{"compound": "a shorted capacitor of tetragonal (P4mm) BaTiO3 (001) between Pt(001) electrodes", "system": "25 cation planes thick, ending in TiO2, fcc Pt strained to fit the film, abrupt single-domain model, at the interface that the polarization points toward", "method": "r2SCAN+rVV10", "remark": "not checked against measurements", "area-normalised count of contacts from film oxygen to electrode platinum [per nm²]": 12.7, "shortest O(film)–Pt(electrode) distance [Å]": 2.14, "average O–Pt contact length (O in the film, Pt in the electrode) [Å]": 2.14, "area-normalised count of contacts from film titanium to electrode platinum [per nm²]": 25.4, "shortest Ti(film)–Pt(electrode) distance [Å]": 2.82, "average Ti–Pt contact length (Ti in the film, Pt in the electrode) [Å]": 2.82}